Computed values

1. NaAlO2 [Pna21]: DFT-PBE net magnetization 0.00 Bohr magnetons per atom
2. ordered Cd0.5Zn0.5S [I-42d]: DFT-r2SCAN mass density 4.51 g/cm³, energy relative to the most stable decomposition products 8 meV per atom, atomisation energy per atom 3.00 eV per atom
3. Co2GaAl4 [Cmcm], double counting: fixed, kelvin: 600: PBEsol+DMFT at 600 K with a fixed double counting, paramagnetic Eg (DMFT, paramagnetic) 0.0 eV, effective mass enhancement from dynamical mean-field theory 1.2, γ per formula unit (DMFT) 2.3 mJ/(mol K²), largest screened local moment along one axis from paramagnetic DMFT 0.0 μ_B, largest DMFT instantaneous on-site magnetic moment (z component) 1.34 μ_B
4. Ba2Bi3 [Immm]: DFT-PBE formation energy -0.79 eV per atom
5. MgAl3GeS5 [P-3m1]: DFT-r2SCAN net magnetization 0.00 Bohr magnetons per atom
6. Ba5Mo2Tc2O15 [P-3m1], transition: Néel: r²SCAN+U fit to orders MFA antiferromagnetic transition temperature T_N by energy-mapping analysis 867 K, Curie-Weiss temperature from energy mapping -1194 K, magnon bandwidth W from a fit to the energies of magnetic configurations 135 meV, magnon speed from a fit to the energies of magnetic configurations 45.5 km/s
7. KEuCo2O6 [P4/mmm]: DFT-r2SCAN formation energy -1.68 eV per atom
8. Mg2Al2O5 [Pna21]: DFT-r2SCAN mass density 2.71 g/cm³, atomisation energy per atom 5.85 eV per atom
9. monoclinic Na3VF6: DFT-PBE net magnetization 0.20 Bohr magnetons per atom
10. Ba2YAuO4 [P4/mmm]: DFT-r2SCAN mass density 6.47 g/cm³
11. K2AgZnF6 [I4/m]: r²SCAN+rVV10 formation energy -2.45 eV per atom
12. LaCdSbO [P4/nmm]: DFT-r2SCAN formation energy -1.92 eV per atom
13. CuZn2GaTe4 [I-42m]: r²SCAN+rVV10 mass density 5.85 g/cm³, energy relative to the most stable decomposition products 5 meV per atom, atomisation energy per atom 2.99 eV per atom
14. Zr6FeAl2 [P-62m]: DFT-PBE G 47.9 GPa, Young modulus 125 GPa
15. AgFeF5 [P-1]: DFT-r2SCAN net magnetization 0.00 Bohr magnetons per atom
16. Ag3SCl [R32]: DFT-r2SCAN mass density 5.87 g/cm³, energy relative to the most stable decomposition products 34 meV per atom, atomisation energy per atom 2.88 eV per atom